Computed values

a Si monovacancy near the interface between Si₄O₅N₂ and Si(001) (2.1 Å into the Si from interface 1, Si coordination 4) was studied in HSE06 (remark: one site in one model), where its net spin moment (charge state -2) equals 0.00 μB and its shortest distance across the vacancy, Si-Si (charge state -2) equals 2.65 Å. a V_O+NH defect near the interface of orthorhombic-phase Hf₀.₅Zr₀.₅O₂(100) on amorphous SiO₂ (within orthorhombic-phase Hf₀.₅Zr₀.₅O₂ at a distance of 0.3 Å from interface 1) was studied in HSE06 (remark: one site in one model; the passivant doesn't stay bonded at the defect; the defect moves or rebonds away from this site; its depth differs with its charge), where its net spin moment (charge state +4) equals 2 μB and its largest Hirshfeld spin of one atom, on N (charge state +4) equals 1.07 μB. Within HSE06, V on Si's site near the interface of SiO2 on the polar faces of 4H-SiC (1.3 Å into the 4H-SiC from interface 2, the C face, (000-1), of 4H-SiC against SiO2, at a site bonded to 4 C) (remark: one site in one model) is found to have a net spin moment (charge state 0) of 1 μB, a length of the V atom's shortest bond, to C (charge state 0) of 1.951 Å, an intrinsic atomic orbital (IAO) charge of the V atom (charge state 0) of 1.16 e and a largest Hirshfeld spin of one atom, on V (charge state 0) of 0.96 μB. an O vacancy near the interface of amorphous La2O3 on amorphous HfO2 (1.3 Å into the amorphous HfO2 from interface 1, at a site bonded to 3 Hf + 1 La) was studied in HSE06 (remark: one site in one model), where its net spin moment (charge state +1) equals 1 μB, its shortest distance across the vacancy, Hf-La (charge state +1) equals 3.43 Å and its largest Hirshfeld spin of one atom, on Hf (charge state +1) equals 0.18 μB. Within RPBE-D3(0) on r2SCAN+rVV10 geometries, one B atom on free-standing monolayer 1H-MoS₂ with O in place of one S of the upper face (at the TS for diffusion through the layer) (remark: bonds of the sheet break open) is found to have a net spin moment of 1 μB. Within HSE06, an O vacancy with added F near the interface of SiO2 on Si(001) (model 2) (0.8 Å into the Si from interface 1) (remark: one site in one model; the passivant doesn't stay bonded at the defect) is found to have a net spin moment (charge state 0) of 1 μB, a length of the F atom's shortest bond, to Si (charge state 0) of 1.596 Å, an intrinsic atomic orbital (IAO) charge of the F atom (charge state 0) of -0.54 e and a largest Hirshfeld spin of one atom, on Si (charge state 0) of 0.45 μB. an O vacancy near the interface of HfO2/SiO2 on Si(110) (0.2 Å into the amorphous SiO2 from interface 1, the upper (110) face of Si against SiO2, at a site bonded to 2 Si) was studied in HSE06 (remark: one site in one model), where its net spin moment (charge state 0) equals 0.00 μB and its shortest distance across the vacancy, Si-Si (charge state 0) equals 2.36 Å. Within HSE06, Si on S's site in free-standing monolayer 1T-PtS2 (remark: the same atoms are lower as another defect; such sites, shapes and spins missed their lab check) is found to have a net spin moment (charge -1) of 1 μB, a distance from the Si atom to its nearest neighbour, Pt (charge -1) of 2.33 Å and a Bader charge of the Si atom (charge -1) of 1.54 e. an O vacancy near the interface between monoclinic ZrO₂(001) and amorphous SiO₂, ZrO₂ on top (interface 2 + 5.9 Å into m-ZrO₂, 3 zirconium neighbours) was studied in HSE06 (remark: one site in one model), where its net spin moment (charge state -2) equals 0.00 μB and its shortest distance across the vacancy, Zr-Zr (charge state -2) equals 3.07 Å. a Ga vacancy with added 2 H near the interface of amorphous Al2O3 on amorphous InGaZnO4 (2.2 Å into the amorphous InGaZnO4 from interface 1) was studied in HSE06 (remark: one site in one model), where its net spin moment (charge state +2) equals 1 μB and its largest Hirshfeld spin of one atom, on O (charge state +2) equals 0.49 μB. an N vacancy with added 2 F near the interface of Si2N2O on Si(001) (0.2 Å into the Si from interface 1) was studied in HSE06 (remark: one site in one model), where its net spin moment (charge state +3) equals 0.00 μB. interstitial In near the interface of amorphous Al2O3 on amorphous InGaZn4O7 (4.6 Å into the amorphous Al2O3 from interface 1, bonded to 5 O at charge +3, bonded to 1 Al + 3 O at charge +1) was studied in HSE06 (remark: one site in one model), where its net spin moment (charge state +1) equals 0.00 μB, its length of the In atom's shortest bond, to O (charge state +1) equals 2.132 Å and its intrinsic atomic orbital (IAO) charge of the In atom (charge state +1) equals 0.69 e. a W vacancy near the interface of h-BN on monolayer WSe2 (3.2 Å into the monolayer WSe2 from interface 2, at a site bonded to 6 Se) was studied in HSE06+D3(BJ) (remark: one site in one model), where its net spin moment (charge state +1) equals 3 μB, its shortest distance across the vacancy, Se-Se (charge state +1) equals 3.11 Å and its largest Hirshfeld spin of one atom, on Se (charge state +1) equals 0.35 μB. Within HSE06+D3(BJ), a NH-decorated O vacancy near the interface of amorphous HfO₂ on a WS₂ monolayer (1.1 Å into the a-HfO₂ from interface 1) (remark: one site in one model; the passivant doesn't stay bonded at the defect) is found to have a net spin moment (charge state +3) of 1 μB and a largest Hirshfeld spin of one atom, on N (charge state +3) of 0.58 μB. Within HSE06, Al on Si's site near the interface of SiO2 on the polar faces of Al0.25Ga0.75N (1.9 Å into the amorphous SiO2 from interface 2, the N face, (000-1), of Al0.25Ga0.75N against SiO2, at a site bonded to 1 N + 3 O) (remark: one site in one model) is found to have a net spin moment (charge state -1) of 0.00 μB, a length of the Al atom's shortest bond, to O (charge state -1) of 1.715 Å and an intrinsic atomic orbital (IAO) charge of the Al atom (charge state -1) of 1.28 e. Within HSE06, O interstitial near SiO₂ on both polar faces of GaN (0.1 Å inside GaN from interface 1, where its (0001) Ga face meets SiO₂, bonds to 2 Si in charge state 0 and to 2 Ga in charge state -2) (remark: one site in one model) is found to have a net spin moment (charge state -1) of 1 μB, a length of the O atom's shortest bond, to Ga (charge state -1) of 1.928 Å, an intrinsic atomic orbital (IAO) charge of the O atom (charge state -1) of -0.50 e and a largest Hirshfeld spin of one atom, on O (charge state -1) of 0.68 μB.